First-principles data

1. Cu2TaO3 (Cmcm): r2SCAN meta-GGA energy of formation -1.76 eV/atom
2. Cr2(OH)3Cl3 (Fdd2): a test of r²SCAN+U's magnetic order (no splitting calculated) (remark: not an altermagnet, but too close in energy to one to be ranked) mean altermagnetic splitting in HSE06 0.000 eV
3. Ba3Cu2O5 (P222_1): r2SCAN meta-GGA calculated least direct gap 1.32 eV
4. Ta4H3 (I-43d): r2SCAN meta-GGA density 15.21 g/cm³, energy above competing phases 18 meV/atom, cohesive energy 5.75 eV/atom, states at Fermi level 0.27 per eV per atom
5. Sc2AlN3 (P3m1): r2SCAN meta-GGA energy of formation -1.96 eV/atom
6. NbO(PO4) (P41212): r2SCAN meta-GGA energy of formation -2.67 eV/atom
7. Lu3TlC (Pm-3m): r2SCAN meta-GGA calculated band gap 0.00 eV
8. Co2O(AsO4) (C2/c): HSE06 hybrid DFT calculated least direct gap 2.37 eV
9. Sn3Se5 (Pm): r²SCAN+rVV10 density 5.88 g/cm³, energy above competing phases 15 meV/atom, cohesive energy 3.43 eV/atom, states at Fermi level 0.15 per eV per atom
10. Ba2Co2O5 (P2_1): r²SCANh calculated band gap 2.31 eV
11. ScMn4Ga8 (I4/mmm): r2SCAN meta-GGA bulk modulus 88 GPa
12. BiCu3SnS4 (Pm): r²SCAN+rVV10 energy of formation -0.33 eV/atom
13. RbNbO3 (R-3c): r2SCAN meta-GGA net moment 0.00 μB/atom
14. IrO(O2)F (Immm): r²SCAN+rVV10 energy of formation -0.69 eV/atom
15. SrTiO2 (P4/mmm): r²SCAN+U net moment 0.00 μB/atom
16. MnGeS3 (P6_3/mmc): r²SCAN+rVV10 energy of formation -0.50 eV/atom